Calculated properties

We ran HSE12s on ZrMn<sub>6</sub>GaSi<sub>5</sub> in P-6m2 and found that its calculated bandgap energy is 0.00 eV. When Cs2ZnCdAs2 in P-4m2 is calculated with hybrid DFT (HSE06), the calculated bandgap energy is 0.60 eV. We ran HSE12 on LiSn<sub>2</sub>Cl<sub>5</sub> in P1 and found that its calculated bandgap energy is 3.52 eV. When Ag2CdCl4 in C2/m (on the lattice of K2CdCl4) is calculated with hybrid DFT (HSE06), the calculated bandgap energy is 3.21 eV. When beta-cristobalite silicon dioxide in Fd-3m is calculated with DFT (LDA), the calculated bandgap energy is 6.60 eV. When SiO2 (phase not stated) is measured, the band gap is 9.0 eV (300 K). We ran DFT (LDA) on NpRu<sub>2</sub>Ge<sub>2</sub> in I4/mmm and found that its calculated bandgap energy is 0.00 eV. When ordered Hf<sub>0.25</sub>Zr<sub>0.75</sub>Sb<sub>0.5</sub>As<sub>0.5</sub> in P3m1 is calculated with hybrid DFT (HSE06), the calculated bandgap energy is 0.00 eV. When MnPt3Ni4 in P4/mmm (+1% biaxial strain in the (001) plane, other dimensions held) is calculated with PBEsol+DMFT (remark: not the ground state), the calculated bandgap energy is 0.00 eV.